First-principles data

Within GGA-PBE, AgAuS [Cmcm, No. 63] is found to have a directionally averaged hole effective mass (harmonic mean) of 0.126 m_e.